First-principles data

formula & symmetry & method & net magnetization [μB/atom] \\
\hline
YSc$_3$Zr$_2$ & Cmcm & r2SCAN & 0.0 \\
Ti$_8$SnBi$_2$ & C2/m & r2SCAN & 0.0 \\
Cs$_2$KCu$_2$Br$_6$ & C2/m & r²SCAN+rVV10 & 0.1 \\
CoS & P4/nmm & r²SCAN+rVV10 & 0.0 \\